First-principles data

gaseous OsO2F2⁺ (doublet, cation of: difluorodioxoosmium) was studied in ωB97X-D3(BJ), where its Os-O distance (center to ligand) equals 1.647 Å, its Os-F distance (center to ligand) equals 1.808 Å, its F-Os-F angle equals 93 degrees, its F-Os-O angle equals 112 degrees and its O-Os-O angle equals 115 degrees.

gaseous OsO3 was studied in PBE0-D3(BJ), where its Os-O distance (centre to ligand) equals 1.677 Å, its intrinsic atomic orbital charge on the central Os equals 1.65 e and its Bader charge on the central Os equals 2.19 e.